Simulation summary

[LDA] Ge3Si2C3 [Pm], +1.6% equibiaxial strain in (100): average DOS within approximately ±0.2 eV of the Fermi level = 0.038 states/eV per atom